monoclinic C12H14Cl2O4 [C2/c] / r2SCAN+rVV10 shifted to the HSE06 gap / principal index of refraction at λ = 589 nm with vibration direction 53° from c 1.54 / n(589 nm) at 30° from the a axis 1.76 / index of refraction for b-polarized light (589 nm) 2.14